Simulation summary

clean p(2×2)-reconstructed Si(100) surface with asymmetric dimers compared with amorphous Al2O3 bearing 7.2 OH groups per nm², initial uptake of Si2H6 with no inhibitor, P_prec = 10 Pa by transition-state theory on HSE06-D3(BJ)//r2SCAN+rVV10 (no better than guessing on published processes) (remark: r2SCAN+rVV10 missed its lab check on sticking probabilities; first steps on ideal surfaces, not a film's selectivity; one patch of a glass that a learned potential made; the slab has a lower form; this approach missed its lab check on selectivity) => log10 of the ratio of the uptake rate on bare Si to that on Al2O3 at 400 °C 5.5